First-principles data

r²SCAN+rVV10 gives a surface Mo atom (bonded to O and 10 Mo, and to O of the adsorbate; 1.1 Å below the adsorbate-free surface's top heavy atom; one of 2 alike) beside intact adsorbed Hf(OMe)4 on Mo(110)-(2×1) with 0.5 ML of O in threefold hollow sites (coverage 0.89 per nm²) a d(Mo–O) of 2.06 Å, a shortest Mo–Mo bond length of 2.52 Å, a longest Mo–Mo bond of 3.21 Å and a Mo–O bond length to the adsorbate of 2.52 Å.